formula; symmetry; theory; energy lowering from the trial's own spin structure to the most stable one found, whether collinear or non-collinear [meV per magnetic atom]; noncollinear stabilization energy with the crystal structure held fixed [meV per magnetic atom]; angle between moments on the nearest non-collinearly aligned neighbours [degrees]; noncollinear stabilization energy relative to the most stable collinear configuration [meV per magnetic atom]; energy gain of noncoplanar order over the lowest coplanar or collinear state [meV per magnetic atom]; stabilisation of the most favourable collinear or non-collinear magnetic structure with respect to FM [meV per magnetic atom]
Fe3O4; C2/m, no. 12; r2SCAN+U; 14.3; 14.9; 7; 14.3; 0.0; 189
FeV2O4; Fd-3m, no. 227; r2SCAN+U+rVV10; 5.4; 3.9; 114; 5.4; 0.0; 51
Fe3(PO4)(OH)6·3H2O; C2/m; r2SCAN+U+rVV10; 12.5; 11.8; 123; 12.5; 0.0; 100
Fe7Te2I10; C2/m, no. 12; r2SCAN+U+rVV10; 1.5; 1.7; 143; 1.5; 0.0; 41